DFT results

crystal	case	theory	result
beta-bismuth sesquioxide (100) surface	top layer O, then Bi and O, from the bulk band edges	r²SCAN	ionization energy 5.77 eV
rock-salt zirconium(III) nitride	-	r²SCAN	nearest neighbours (Zr–N) 2.29 Å